Computed values

HSEsol gives a freestanding sheet of zirconium disulphide (ZrS2) an electron affinity (EA) of 5.1 eV. LDA predicts that a freestanding sheet of SnBiSbTe4 (2L, parallel, top-layer Te over bottom-layer Bi) (remark: doubtful) has an electron affinity (EA) of 4.6 eV. rVV10 predicts that a freestanding sheet of BiSbSe2Te (2L, θ = 180°, Se atop Se) has an electron affinity (EA) of 5.0 eV. HSE06@PBE gives a freestanding sheet of tungsten(IV) selenide (WSe2) (parallel-stacked bilayer, Se on top of Se) an electron affinity (EA) of 3.3 eV. PBE+D3(BJ) predicts that a freestanding sheet of PtSSe (parallel-stacked bilayer, Se on top of Se) (remark: doubtful) has an electron affinity (EA) of 5.3 eV. PBE+D3(BJ) predicts that a freestanding sheet of ordered AlSe0.5S0.5 (bilayer, parallel stacking, Se above a hollow site) (remark: doubtful) has an electron affinity (EA) of 4.2 eV. r2SCAN+rVV10 gives a freestanding sheet of molybdenum(IV) telluride (MoTe2) an electron affinity (EA) of 3.9 eV. LDA gives a sheet of NiClBr (two layers, parallel, Cl over Ni) (remark: doubtful) an electron affinity (EA) of 5.3 eV. r2SCAN+rVV10 predicts that a freestanding sheet of WSSe (bilayer, parallel stacking, Se above a hollow site) (remark: doubtful) has an electron affinity (EA) of 4.6 eV. PBEsol gives a freestanding sheet of HgGeSe2 (2L, θ = 180°, Se atop Se) (remark: doubtful: the smearing may have much effect on the result) an electron affinity (EA) of 5.5 eV. PBE+D3(BJ) predicts that a freestanding sheet of ordered In0.5Ga0.5S (bilayer, parallel stacking, S above a hollow site) (remark: doubtful) has an electron affinity (EA) of 4.2 eV. HSE06@PBE gives a freestanding sheet of Bi2SeTe2 (2L, θ = 180°, Te atop Se) (remark: doubtful) an electron affinity (EA) of 5.0 eV. LDA predicts that a freestanding sheet of lead monoselenide (PbSe) (bilayer, 180° twist, Pb above a hollow site) (remark: doubtful) has an electron affinity (EA) of 5.6 eV. HSE06 gives a sheet of SnS2 an electron affinity (EA) of 5.0 eV. PBE+D3(BJ) predicts that a freestanding sheet of platinum ditelluride (PtTe2) (2L, θ = 180°, Te atop Te) has an electron affinity (EA) of 4.2 eV. PBEsol+D3 predicts that a sheet of CdCl2 has an electron affinity (EA) of 4.2 eV. r²SCAN gives a freestanding sheet of gallium monoselenide (GaSe) an electron affinity (EA) of 3.6 eV. PBEsol+D3 predicts that a sheet of SnZnTe2 (two layers, parallel, Te over a hollow) (remark: doubtful) has an electron affinity (EA) of 5.4 eV. PBE+D3 gives a sheet of InGaSe2 (two layers, parallel, Se over Ga) (remark: doubtful) an electron affinity (EA) of 4.4 eV. r2SCAN+D4 gives a freestanding sheet of anhydrous magnesium chloride (MgCl2) (2L, θ = 180°, Cl atop Cl) an electron affinity (EA) of 1.8 eV. revPBE+D3(BJ) predicts that a freestanding sheet of gallium monosulfide (GaS) has an electron affinity (EA) of 3.5 eV. HSE06@PBE gives a freestanding sheet of tungsten(IV) sulfide (WS2) (parallel-stacked bilayer, S on top of S) an electron affinity (EA) of 3.5 eV. r2SCAN+D3(BJ) predicts that a freestanding sheet of magnesium diiodide (MgI2) (parallel-stacked bilayer, I on top of I) has an electron affinity (EA) of 2.5 eV. HSE06 predicts that a freestanding sheet of molybdenum(IV) sulfide (MoS2) (2L, θ = 180°, S atop Mo) has an electron affinity (EA) of 4.1 eV.